{"compound": "amorphous ternary oxide containing indium and zinc in a mole ratio of 2 to 1", "system": "O atom (bonded to 2 In and 2 Zn at 1.97 to 2.27 Å), defect-free, quenched sample 1", "method": "HSE06 on r²SCAN geometries", "remark": "such values missed their lab check; a learned potential made the glass", "nuclear quadrupole coupling constant C_Q of ¹⁷O [MHz]": 2.22}
{"compound": "In-Ga-Zn oxide (amorphous, 1:1:4 metal atomic ratio)", "system": "O atom (bonded to 1 Ga and 3 Zn; 3.47 Å from the defect) at interstitial H (charge +1; as a hydroxyl; nearest metals Zn at 2.3 Å, Zn at 2.4 Å, Zn at 2.4 Å, Zn at 2.6 Å and Zn at 2.7 Å)", "method": "HSE06 on r²SCAN geometries", "remark": "such values missed their lab check; a learned potential made the glass; includes a lasting rearrangement of the glass; the sign means little, as η is near 1", "nuclear quadrupole coupling constant C_Q of ¹⁷O [MHz]": 2.07}
{"compound": "In-Ga-Zn oxide (amorphous, 5:1:6 metal atomic ratio)", "system": "O atom (bonded to 3 In; 3.54 Å from the defect) at an O vacancy holding one H (charge +1; as H on metal; the missing O was bonded to 4 In; nearest metals In at 1.9 Å, In at 2.3 Å, In at 2.3 Å, In at 2.4 Å and In at 3.8 Å)", "method": "r2SCAN meta-GGA", "remark": "such values missed their lab check; a learned potential made the glass", "nuclear quadrupole coupling constant C_Q of ¹⁷O [MHz]": 3.19, "electric field gradient asymmetry parameter": 0.39}
{"compound": "amorphous InGaZnO4 (cooled at 270 K/ps)", "system": "O atom (bonded to 1 In and 2 Ga; 2.68 Å from the defect) at an O vacancy holding one H (charge -1; as H on metal; the missing O was bonded to 2 In and 1 Zn; nearest metals In at 1.9 Å, In at 2.0 Å, In at 2.6 Å, Ga at 3.2 Å and Ga at 3.3 Å)", "method": "HSE06 on r²SCAN geometries", "remark": "such values missed their lab check; a learned potential made the glass; metals trap two of the electrons, and in HSE06 such forms are almost never as stable as charge +1; includes a lasting rearrangement of the glass", "nuclear quadrupole coupling constant C_Q of ¹⁷O [MHz]": 5.20}
{"compound": "In-Ga-Zn oxide (amorphous, 3:1:2 metal atomic ratio)", "system": "O atom (bonded to 3 In and 1 Ga at 1.93 to 2.31 Å), defect-free, quenched sample 5", "method": "r2SCAN meta-GGA", "remark": "such values missed their lab check; a learned potential made the glass", "nuclear quadrupole coupling constant C_Q of ¹⁷O [MHz]": -2.61, "electric field gradient asymmetry parameter": 0.57}
{"compound": "amorphous In-Ga-Zn oxide (In:Ga:Zn = 10:1:1)", "system": "O atom (bonded to 4 In; 2.60 Å from the defect) at interstitial H (charge +1; as a hydroxyl; nearest metals In at 2.7 Å, In at 2.7 Å, In at 2.8 Å, In at 2.8 Å and In at 2.9 Å)", "method": "HSE06 on r²SCAN geometries", "remark": "such values missed their lab check; a learned potential made the glass", "nuclear quadrupole coupling constant C_Q of ¹⁷O [MHz]": -1.77}
{"compound": "In-Ga-Zn oxide (amorphous, 2:1:1 metal atomic ratio)", "system": "O atom (bonded to 4 In; 3.47 Å from the defect) at an O vacancy holding one H (charge -1; as H on metal; the missing O was bonded to 3 In and 1 Ga; nearest metals In at 1.8 Å, In at 2.4 Å, Ga at 2.6 Å, In at 3.5 Å and In at 3.6 Å)", "method": "LAK on r²SCAN geometries", "remark": "such values missed their lab check; a learned potential made the glass; it may ionize in a larger cell; metals trap two of the electrons, and in HSE06 such forms are almost never as stable as charge +1; includes a lasting rearrangement of the glass", "nuclear quadrupole coupling constant C_Q of ¹⁷O [MHz]": 3.72}
{"compound": "In-Ga-Zn oxide (amorphous, 1:3:2 metal atomic ratio)", "system": "O atom (bonded to 2 Ga and 1 Zn; 2.97 Å from the defect) at interstitial H (charge -1; as H on metal; nearest metals Zn at 1.7 Å, Zn at 2.1 Å, Ga at 2.5 Å, In at 3.2 Å and Zn at 3.4 Å)", "method": "LAK on r²SCAN geometries", "remark": "such values missed their lab check; a learned potential made the glass; usually not the lowest form at this charge", "nuclear quadrupole coupling constant C_Q of ¹⁷O [MHz]": 4.16}